{"formula": "In3AsSe6", "sg": "P-1", "xc": "derived from AMSET without the carriers' screening of phonons (r²SCAN's bands fitted to HSE06's, with spin-orbit coupling), and from the phonons' Boltzmann equation (r²SCAN+rVV10)", "peak n-type ZT at 600 K with the lattice thermal conductivity scaled from 300 K": 0.537}